Calculated properties

compound  case  theory  remark  +4/+3 CTL referenced to the VBM of amorphous InGaZnO4 [eV]
C on O's site with added H near the interface of amorphous SiO2 on amorphous InGaZnO4  6.4 Å into the amorphous InGaZnO4 from interface 2  r²SCAN  one site in one model; a metastable level in HSE06; the glass itself may hold the carrier; includes a wider rearrangement of the stack; an unsure charge correction; its depth differs with its charge; the same calculation in HSE06 missed its lab check  0.55